First-principles data

According to GGA-PBEsol, C replacing N (CN) (next to 6 Zr) in Zr$_{2}$NbN$_{3}$ [P$\bar{3}$m1, No. 164] (site fraction 1/12) has a substitutional energy of 1.84 eV.
According to LDA, Pb replacing Bi (PbBi) (next to 1 Se and 5 Te) in BiSbSeTe$_{2}$ [P1, No. 1] (site fraction 1/6) (remark: doubtful: it includes the strain energy of another functional's geometry) has a substitutional energy of 0.01 eV.
At the rev-vdW-DF2 level, Ga substituting for Cd in CdCl2 [C2/m] (1 in 12) shows a substitutional energy of 1.17 eV.
At the PBE+D3(BJ) level, Sb replacing Ge (SbGe) in phenacite-type Ge$_{3}$N$_{4}$ (site fraction 1/12) (remark: doubtful: it includes the strain energy of another functional's geometry) shows a substitutional energy of 3.79 eV.
According to LDA, Bi replacing Ge (BiGe) in PbSiGe$_{2}$ [P$\bar{4}$m2, No. 115] (site fraction 1/16) (remark: doubtful: it includes the strain energy of another functional's geometry) has a substitutional energy of 0.77 eV.
At the PBE+D3(BJ) level, N substituting for S in 1T-HfS2 [P-3m1] (1 in 18) shows a substitutional energy of 1.67 eV.
According to PBEsol+D3, Cd replacing In (CdIn) (site 1 of 2) in InGa$_{2}$N$_{3}$ [P3m1, No. 156] (site fraction 1/6) (remark: doubtful: it includes the strain energy of another functional's geometry) has a substitutional energy of 1.97 eV.
According to r²SCAN, Cl substituting for S in ThSiS [I4/mmm] (1 in 10) has a substitutional energy of 0.56 eV.
According to MACE-MPA-0 (machine-learned potential), Se replacing P (SeP) in Al$_{2}$NP [R$\bar{3}$m, No. 166] (site fraction 1/7) has a substitutional energy of -0.51 eV.
According to PET-OMat-S (machine-learned potential), Pb substituting for Ga in GaAlAsSb [Pmm2] (1 in 8) has a substitutional energy of 1.08 eV.
At the PET-OMat-S (machine-learned potential) level, Ge replacing Si (GeSi) (next to 6 Co and 3 Pd) in CoPdSi [P$\bar{6}$2m, No. 189] (site fraction 1/9) shows a substitutional energy of 0.88 eV.
At the revPBE level, In replacing Zn (InZn) in Zn$_{2}$Al$_{3}$ [C2/m, No. 12] (site fraction 1/14) (remark: doubtful: it includes the strain energy of another functional's geometry) shows a substitutional energy of 0.83 eV.
According to GGA-PBE, Ge replacing P (GeP) (site 4 of 5) in ordered Ga$_{0.6}$Al$_{0.4}$P [Cm, No. 8] (site fraction 1/15) has a substitutional energy of 2.16 eV.
According to PBE+D3(BJ), Se replacing N (SeN) (site 2 of 4) in In$_{5}$GaN$_{6}$ [Pmm2, No. 25] (site fraction 1/12) (remark: doubtful: it includes the strain energy of another functional's geometry) has a substitutional energy of 0.73 eV.
At the LDA level, In replacing Sn (InSn) in ordered SnSe$_{0.5}$Te$_{0.5}$ [R$\bar{3}$m, No. 166] (site fraction 1/14) shows a substitutional energy of 0.19 eV.
At the WC level, Cu replacing Pt (CuPt) in BaPtSb [P$\bar{6}$m2, No. 187] (site fraction 1/8) (remark: doubtful: it includes the strain energy of another functional's geometry) shows a substitutional energy of 0.65 eV.
According to r2SCAN+D3(BJ)-ATM, Si substituting for Sb in pyrite-type PtSb2 [Pa-3] (1 in 32) (remark: doubtful: it includes the strain energy of another functional's geometry) has a substitutional energy of 0.59 eV.
According to GGA-PBE, O replacing N (ON) (next to 1 Ge and 2 Si) in ordered Ge$_{0.5}$Si$_{2.5}$N$_{4}$ [I$\bar{4}$, No. 82] (site fraction 1/16) has a substitutional energy of -0.43 eV.
According to rVV10, Sb replacing Bi (SbBi) (site 2 of 2) in YScPt$_{2}$Bi$_{2}$ [P$\bar{4}$m2, No. 115] (site fraction 1/8) (remark: doubtful: it includes the strain energy of another functional's geometry) has a substitutional energy of -0.59 eV.
At the GGA-PBEsol level, Ag substituting for Au in AuGaAl [R-3m] (1 in 8) (remark: doubtful) shows a substitutional energy of 1.08 eV.
According to SevenNet-0 (machine-learned potential), Ta replacing W (TaW) (site 1 of 2) in ordered W$_{0.75}$Mo$_{0.25}$Si$_{2}$ [Cmmm, No. 65] (site fraction 1/9) has a substitutional energy of 0.00 eV.
According to PET-MAD-S 1.6+D3(BJ) (machine-learned potential), Zr replacing Sc (ZrSc) (site 2 of 2) in ordered Sc$_{0.75}$Al$_{0.25}$N [I4/mmm, No. 139] (site fraction 1/12) has a substitutional energy of 0.41 eV.
According to GGA-PBE, Al replacing Si (AlSi) in ordered Ge$_{0.5}$Si$_{0.5}$O$_{2}$ [Cmmm, No. 65] (site fraction 1/8) has a substitutional energy of 0.61 eV.
At the LDA level, Bi replacing Te (BiTe) in WMoS$_{2}$Te$_{2}$ [P$\bar{6}$m2, No. 187] (site fraction 1/8) (remark: doubtful: it includes the strain energy of another functional's geometry) shows a substitutional energy of 1.06 eV.
According to PET-OMat-S (machine-learned potential), P substituting for As in Ag3AsS3 [R3c] (1 in 4) (remark: doubtful: it relaxed to a cell whose proportions differ from the given one's by over 8%) has a substitutional energy of -0.01 eV.
According to LAK, Ta replacing Hf (TaHf) (site 1 of 2) in Hf$_{2}$Si$_{3}$C$_{5}$ [Cm, No. 8] (site fraction 1/6) (remark: doubtful: it includes the strain energy of another functional's geometry) has a substitutional energy of 0.61 eV.
According to MACE-MPA-0 (machine-learned potential), Al replacing C (AlC) in SiC$_{2}$N$_{4}$ [Pn$\bar{3}$m, No. 224] (site fraction 1/8) has a substitutional energy of 2.09 eV.
At the MACE-MPA-0 (machine-learned potential) level, Ni replacing Rh (NiRh) in IrRhAl$_{4}$ [I4/mmm, No. 139] (site fraction 1/4) shows a substitutional energy of 0.90 eV.
At the SevenNet-l3i5 (machine-learned potential) level, Br substituting for S in TaInS2 [P3m1] (1 in 18) shows a substitutional energy of 0.78 eV.
According to GGA-PBE, Ge replacing Al (GeAl) in ScGa$_{2}$AlO$_{6}$ [R3, No. 146] (site fraction 1/4) (remark: doubtful: it includes the strain energy of another functional's geometry) has a substitutional energy of 5.61 eV.
According to PET-OMAD-S (machine-learned potential), Hf replacing Zr (HfZr) in ZrTi$_{2}$N$_{3}$ [P$\bar{3}$m1, No. 164] (site fraction 1/4) has a substitutional energy of -0.02 eV.
At the RPBE level, Zn replacing Al (ZnAl) (site 3 of 6) in triclinic Mn$_{4}$Al$_{11}$ (site fraction 1/22) (remark: doubtful: it includes the strain energy of another functional's geometry) shows a substitutional energy of 0.58 eV.